Computed values

| Crystal | Space group | System | Method | Remark | Result |
|---|---|---|---|---|---|
| (001)-oriented CuCl₂ surface | - | ligand transfer Cl* + H(Me2amd) → Me2amd* + HCl (Me2amd = N,N'-dimethylacetamidinate), which hands Me2amd to a top Cu atom (originally bonded to 4 Cl), 1.67 nm² slab cell | r2SCAN+rVV10 | a lower magnetic state may exist; its electronic state is in doubt; the saddle may be that of another motion | N-Cu separation at the saddle point (bond formed in the reaction) 1.96 Å; H-Cl separation at the saddle point (bond formed in the reaction) 1.29 Å; H-N separation at the saddle point (bond broken in the reaction) 2.56 Å; Cl–Cu distance at the saddle point, shorter of two bonds broken by the reaction 3.29 Å; Cl-Cu distance at the transition state, a bond that the reaction breaks, longer of two 3.33 Å; minimum possible magnitude of the TS imaginary frequency 186 1/cm |
| one W atom on free-standing pristine monolayer 1H-WS2 | - | - | rev-vdW-DF2 on r2SCAN+rVV10 geometries | the same calculation in r2SCAN+rVV10 missed its lab check; a lower state that displaces an atom of the sheet isn't counted | binding energy at the global-minimum site with respect to the free atom, positive if bound 2.33 eV |
| zinc blende GaN with La on 33.3% of the cation sites | - | stress-free, one quasi-random Ga32La16N48 cell | HSE06 on r2SCAN+rVV10 geometries | not checked against measurements | E_VBM − E_VBM(wurtzite), aligned at the anions -0.11 eV; CBM offset from the wurtzite phase with alignment at the anions 0.11 eV |
| gas-phase dissociative ionization e⁻ + Zn(allyl)Cl → Zn(allyl)⁺ + Cl + 2 e⁻ | - | - | ωB97M-V//ωB97X-D3(BJ) | not checked against measurements | 0 K thermochemical threshold energy 11.58 eV |
| O₃ on a hydroxylated hexagonal La₂O₃(0001) slab with 10.0 surface OH per nm² | - | molecular adsorption, coverage 0.83 nm⁻² | r2SCAN+rVV10 | one of several forms of this termination; the surface is metastable, as it has a lower form | substrate deformation energy E_def,sub 1.68 eV; ΔE_def of the adsorbate 0.44 eV; interaction energy (E_int) of the distorted fragments, adsorbate and surface -3.59 eV; nonlocal dispersion contribution to the adsorption energy -0.23 eV; adsorption ΔZPE 0.01 eV; highest-frequency harmonic mode of the adsorbate 1074 1/cm |
| a-SrTiO₃ | - | - | r2SCAN on r2SCAN+rVV10 cells | a learned potential made the glass | static dielectric constant 15.32; electronic dielectric constant 3.80 |
| CH₃CH₂C(ads) → CH₃CHC(ads) + H(ads) on the Mo(321) surface | - | - | optB88-vdW//rev-vdW-DF2 | not checked against measurements | reaction energy with each species adsorbed separately -0.47 eV |
| MgO | Fm-3m | vacancy of O next to a vacancy of O, charge 0, atom: O with 6 Mg at 2.10 to 2.11 Å, 3.0 Å from the defect | PBEsol ΔSCF on r2SCAN geometries | such values missed their lab check | change in oxygen 1s binding energy from its perfect-crystal value -0.10 eV |
| yttrium replacing hafnium paired with a vacancy of oxygen at the 180-degree domain wall on (010) in polar orthorhombic (Pca21) Hf₀.₅Zr₀.₅O₂ | - | with the tetragonal pattern reversed and the polar layers in register, which is locally Pbca, cations ordered in planes that alternate along c, charge +1, defect at (0, 0, 0) and (0.25, -0.25, -0.25) of the non-polar parent's cell, 3-fold O site, one defect per 53 Å² of wall | r2SCAN+rVV10 | not checked against measurements; the defect partly reverses its neighbours; the defect changes its form as the wall passes; the defect's form is only metastable; uncorrected for its images' field, which can attract the wall | abs(E_domain 1 − E_domain 2) of the defect 0.137 eV |
| F on O's site in amorphous In-Ga oxide (In:Ga = 1:1) | - | at an O site originally bonded to Ga at 1.84 Å, Ga at 1.85 Å, In at 2.18 Å | r2SCAN meta-GGA | a learned potential made the glass; not checked against measurements; one site in one model | reaction energy for filling the oxygen vacancy with ½F₂ (charge state 0 → +1, Fermi level at the CBM, negative if favorable) -4.27 eV; reaction energy for filling the oxygen vacancy with ½F₂ (charge state +2 → +1, Fermi level at the CBM, negative if favorable) -4.58 eV |
| SnH⁻ formation by electron attachment to gas-phase SnHBr with loss of a neutral bromine atom | - | - | ωB97M-V//ωB97X-D3(BJ) | not checked against measurements | 0 K thermochemical threshold energy 2.14 eV |
| Ge(001)-(2×1) with all other surface sites capped by H | - | reaction SiH3* + H* → SiH2* + H2(g) (elimination from an adsorbed fragment; the group's H leaves with the other site's H) at the two atoms of one dimer (Ge-SiH3 and Ge-H), in-plane supercell area 2.56 nm² | HSE06-D3(BJ)//r2SCAN+rVV10 | not checked against measurements; a structure isn't fully relaxed; the path's product lies well above the lowest | reaction energy with products at infinite separation 2.38 eV; E_des (product) 0.05 eV |
| diamond cubic Si | Fd-3m | N on Si's site next to Sn on Si's site, charge 0, C3v symmetry | RPBE at r2SCAN's lattice | - | average distance between the defect N and its 3 neighbouring Si atoms in a supercell of 64 lattice sites sampled at a single k-point 1.945 Å |
| gas-phase reaction e + ZrCl(OH) → Zr(OH) + Cl⁺ + 2e | - | - | CCSD(T)//ωB97X-D3(BJ) | not checked against measurements; a ground state's spin is unsure | 0 K thermochemical threshold energy 17.93 eV |
| shorted FeCAP made of (001)-oriented Pca21 Hf₀.₅Zr₀.₅O₂ and (111)-oriented, titanium-terminated TiN electrodes | - | 8 cation planes thick, ordered alloy, rock-salt TiN strained to fit the film, abrupt single-domain model, polarization counted from cubic fluorite, with 1/2 O added for each outermost cation at its top interface, polarized away from the top interface, at the interface that the polarization points toward | r2SCAN+rVV10 | not checked against measurements; the film became distorted at an interface; the film reconstructed here | areal density of O(film)–Ti(electrode) contacts 22.7 per nm²; closest O(film)···Ti(electrode) contact 2.09 Å; ⟨d⟩ of O(film)–Ti(electrode) contacts 2.19 Å; areal density of Hf(film)–Ti(electrode) contacts 12.6 per nm²; closest Hf(film)···Ti(electrode) contact 2.86 Å; ⟨d⟩ of Hf(film)–Ti(electrode) contacts 3.27 Å |
| (101)-oriented α-cristobalite SiO₂ with surface concentrations of 2.4 × 10¹⁴ OSi(CH3)3/cm² and 2.4 × 10¹⁴ OH/cm² | - | Cl atom (bonded to Al) of intact adsorbed AlMe2Cl, θ = 0.61 nm⁻² | PBEsol ΔSCF on r2SCAN+rVV10 geometries | its lab check passed, but had no case like this; one of several forms of this termination | Cl 2p3/2 core-electron binding energy (CEBE) from the adsorbate-free substrate's vacuum level on a scale anchored to one measured line 203.23 eV |
| Al(CH₃)ClI on Al/Sc-terminated Al₃Sc(111) | - | - | rev-vdW-DF2 | some starts fell apart, so it may be short-lived | adsorption zero-point energy difference, adsorbed minus free state 0.01 eV; net QTAIM charge on the adsorbate -0.84 e; work function change upon adsorption at one adsorbate per 1.16 nm² 0.10 eV; harmonic ν_max of the adsorbate 3018 1/cm |
| AlAs | F-43m | slip by 1/2[1-10] on (110) | PBEsol on r2SCAN geometries | not checked against measurements | unstable stacking energy, atoms relaxed laterally as well as along the fault normal 1221 mJ/m² |
| asymmetric 61.9° grain boundary (1 -5 5)/(-7 -1 1) (Σ17) in CsCl-type OsAl | - | - | r2SCAN meta-GGA | not checked against measurements | grain boundary energy 1.46 J m⁻² |
| amorphous oxide with a metal composition of In:Ga:Zn = 5:1:6 | - | Zn atom (neighbours O at 1.97, 1.98 and 1.98 Å; H at 1.59 Å; nearest metal Zn at 2.84 Å; 1.59 Å from the defect) at an O vacancy holding one H (charge -1; as H on metal; the missing O was bonded to 2 In and 2 Zn; nearest metals In at 1.6 Å, In at 1.9 Å, In at 2.5 Å, Zn at 2.5 Å and Zn at 2.8 Å) | LAK on r2SCAN geometries | such values missed their lab check; a learned potential made the glass; it may ionize in a larger cell; metals trap two of the electrons, and in HSE06 such forms are almost never as stable as charge +1; includes a lasting rearrangement of the glass | ⁶⁷Zn quadrupole coupling C_Q (eQV_zz/h) 12.4 MHz; electric field gradient asymmetry parameter 0.07 |
| Pca21 ZrO₂(001) capacitor with VO₂-terminated SrVO₃(001) electrodes under short-circuit boundary conditions | - | 8 cation planes thick, cubic perovskite SrVO3 strained to fit the film, abrupt single-domain model, polarization counted from cubic fluorite | PBEsol with a finer k-mesh on r2SCAN+rVV10 geometries | the same calculation in HSE06 missed its lab check; the electrode is strained by up to 6.3%; an electrode reconstructed; sensitive to spin | conduction-band offset from the electrode Fermi level (P away from the interface) 1.04 eV; electron Schottky barrier height with polarization pointing toward the interface 2.12 eV; hole Schottky barrier height with polarization pointing away from the interface 2.82 eV; hole barrier height for polarization directed toward the interface 1.74 eV |
| SrCd2Ga2 | I4/mmm | r2SCAN structure | HSE06 hybrid DFT | - | Fermi velocity averaged over the Fermi surface 10.6 ×10⁵ m/s |
| hydroxylated α-Al₂O₃(0001) (15.3 bridging OH/nm²) | - | C atom (bonded to H, O and 2 C; C-O 1.43 Å, C-C 1.52 Å; one of 3 alike) of intact adsorbed Ti(OiPr)4, θ = 0.73 nm⁻² | r2SCAN on r2SCAN+rVV10 geometries | - | atoms-in-molecules (AIM) charge on C in the ground state 0.53 e; net Bader charge of the core-ionized carbon atom, core-hole charge included -0.56 e; screening electrons gained by the adsorbate with the core hole (Bader count, which overstates charge transfer) 0.09; spread of initial-state C 1s binding-energy shifts over like sites (maximum minus minimum) 0.10 eV |
| adsorbed layer of (CH₃)₃CN on Si-terminated NbSi₂(101̄2) | - | slab cell with a surface area of 2.05 nm² | rev-vdW-DF2 | - | WF at 3.9 per nm² 3.48 eV; mean net charge per adsorbate from Bader analysis, coverage 3.9 per nm² -1.32 e |
| H_i in a-In-Zn-O (In:Zn = 2:1) | - | 168-atom cell, configuration 8, Fermi energy at the conduction band edge, ½H₂ reference | r2SCAN meta-GGA | a learned potential made the glass; not checked against measurements; corrected for the glass's own relaxation | defect formation energy at the lowest-energy site, q = +1 -1.74 eV |
| hafnium zirconate | Pc | scandium–hydrogen defect pair (Sc_Hf–Hᵢ), polar orthorhombic phase, Hf and Zr in alternate (001) planes, charge -2, C1 symmetry, local vibrational mode: the 2nd highest of 3 | HSE06 at r2SCAN's lattice | - | harmonic vibrational wavenumber 1339 1/cm |
| β-Si3N4(0001) with 6.0 OH and 6.0 NH per nm² | - | reaction O-H* + Ru(EtCp)(dmpd) → O-Ru(dmpd)* + EtCpH (Ru(EtCp)(dmpd) = (2,4-dimethylpentadienyl)(ethylcyclopentadienyl)ruthenium), 1.50 nm² cell, gas at 10 Pa | transition-state theory on HSE06-D3(BJ)//r2SCAN+rVV10 | r2SCAN+rVV10 missed its lab check on sticking probabilities; the slab has a lower form; with estimated vibrations | log k (base 10, k in s⁻¹) for the surface reaction from the adsorbed state at 250 °C -5.6 |
| amorphous SiO₂ network averaging 1/6 OH group per Si atom (model stoichiometry Si₃₆O₇₅H₆) | - | reaction Si-OH + HF → Si-F + H2O of one molecule with one Si-OH bond, for one reaction site picked to give a low-energy transition state, where O joining 1 H and 1 Si at 122° is displaced from Si bonded to 4 O, breaking a 1.62 Å bond | PBE0-D3(BJ) on r2SCAN+rVV10 geometries | barely checked against measurements; the glass is a bond-switching model; probably about 0.2 eV too low, to judge by coupled cluster on molecules; the highest of 2 saddles | activation energy relative to the molecule's lowest-energy state next to the bond 0.97 eV |
| gas-phase dissociation InMe(NH2)⁻ → In(NH2) + CH3⁻ | - | - | ωB97M-V//ωB97X-D3(BJ) | not checked against measurements; a structure keeps a stray imaginary mode | energy change on dissociation at 0 K 2.25 eV |
| planar-constrained hexagonal h-AlN with 8.33% of the cations replaced by B | - | in-plane cell vectors of the wurtzite phase's (0001) plane scaled by +1% biaxial strain, one special quasi-random Al₄₄B₄N₄₈ cell | r2SCAN+rVV10 | - | average QTAIM atomic charge of Al 2.52 e; average QTAIM atomic charge of B 2.30 e; average QTAIM atomic charge of N -2.50 e |
| amorphous oxide with a metal composition of In:Ga:Zn = 5:1:3 | - | H atom (of a hydroxyl; nearest O at 0.982 and 1.88 Å; its O has In at 2.20 Å (which has 6 O), In at 2.29 Å (5 O)) at interstitial H (charge -1; as a hydroxyl; nearest metals In at 2.5 Å, In at 2.6 Å, In at 2.6 Å, In at 2.7 Å and Zn at 3.4 Å) | HSE06 on r2SCAN geometries | such values missed their lab check, which had only other elements; a learned potential made the glass; it may ionize in a larger cell; metals trap two of the electrons, and in HSE06 such forms are almost never as stable as charge +1; includes a lasting rearrangement of the glass | electric quadrupole coupling constant C_Q of the ²H nucleus 0.244 MHz; electric field gradient asymmetry parameter 0.08 |
| amorphous oxide with a metal composition of In:Ga:Zn = 1:3:2 | - | Zn atom (neighbours O at 1.88, 1.95, 1.96 and 2.27 Å; nearest metal Ga at 2.94 Å; 4.4 Å from the defect) at an O vacancy (charge +1; the missing O was bonded to 3 Ga; nearest metals Ga at 1.7 Å, Ga at 1.9 Å, Ga at 2.2 Å, Ga at 3.4 Å and Ga at 3.5 Å) | r2SCAN meta-GGA | a learned potential made the glass; this form is never the stable one in HSE06 | s-channel spin population in the atom's projector augmented-wave sphere 0.001 electrons; p-projected spin density integrated over the atomic PAW sphere 0.001 electrons; d contribution to the atomic spin moment inside the PAW sphere 0.002 electrons |